Calculated properties

compound; system; functional; remark; result
Sb substituting for Si at the (112)[1-10] symmetric tilt grain boundary in C11b WSi2; one solute atom per 0.82 nm²; RPBE; "not checked against measurements; the solute relaxes over 1 Å off that site"; min E_seg vs. substitutional solute in bulk WSi2 (E_seg < 0: segregation favored) -1.11 eV
Cl substituting for Si at the tetragonal WSi2(110)/Ta-terminated WC-type TaN(0001) coincidence interface; substituting on the most open Si site, one solute atom per 0.71 nm², matched at 4:9 surface cells, rotated by 0.2°, TaN strained by 3.1% and 2.3%; r²SCAN; "not checked against measurements; an idealized interface, with no sites tried inside the TaN"; segregation energy from substitutional solution in the WSi2 bulk (negative when the solute is bound) -0.87 eV
S in place of W at the WSi2(110) (tetragonal) / TiN(111) (N-terminated) coincidence interface; one solute per 0.71 nm² of interface, lattice-matched at 4:9 surface cells with a 0.2° twist, mismatch strain of 1.2% and 0.4% taken up by TiN; GGA-PBEsol; "not checked against measurements; an idealized interface, with no sites tried inside the TiN; the solute relaxes over 1 Å off that site"; min E_seg vs. substitutional solute in bulk WSi2 (E_seg < 0: segregation favored) -3.76 eV